Calculated properties

Ag<sub>5</sub>Au<sub>2</sub> [C2/m], biaxial ε<sub>∥</sub> = +2%, (100) plane; PBEsol; calculated band gap 0.0 eV
thortveitite-type indium disilicate, biaxial ε<sub>∥</sub> = -1.5%, (010) plane; r2SCAN; calculated band gap 3.6 eV
InIrF<sub>6</sub> [R-3]; LDA; calculated band gap 1.3 eV
CClN [Pmmn]; evGW@r2SCAN; calculated band gap 10.8 eV
BaScO<sub>6</sub>I [P312], at the lattice parameters of BaGdO<sub>6</sub>I; HSE06; calculated band gap 3.6 eV
NaCaHfNbO6 [F-43m]; LDA; calculated band gap 2.5 eV
SrCaY4O8 [F-43m], -2.4% biaxial strain in the (001) plane, other dimensions held; mBJ; calculated band gap 5.6 eV
Au<sub>5</sub>In<sub>2</sub>Sn<sub>2</sub> [P-3m1]; PBEsol; calculated band gap 0.0 eV
Sn<sub>3</sub>Si<sub>3</sub>N<sub>8</sub> [Pm]; r2SCAN; calculated band gap 1.9 eV
HgSnSe [P2<sub>1</sub>/m], at the lattice parameters of HgGeSe; HSE06; calculated band gap 0.0 eV
Hf2Si3N5 [I4/mmm]; LDA; calculated band gap 0.0 eV
O1-NiO2 [P-3m1], +1.12% shear strain between [11-20] and [1-100]; HSE06+D3 (remark: doubtful: the k-points may have missed a band edge, or a crossing of bands); calculated band gap 2.6 eV
CsCuAs [C2/m], biaxial ε<sub>∥</sub> = -0.5%, (100) plane; HSE12s; calculated band gap 0.0 eV
AlGaTeSSe [Pc], [100], [010] shear strain component = +3.38%; HSE06; calculated band gap 2.7 eV
Rb2PbHfSe4 [P1]; B3PW91; calculated band gap 2.0 eV
chromium(II) oxide [P4<sub>2</sub>/mmc], at the lattice parameters of CuO; r2SCAN; calculated band gap 0.0 eV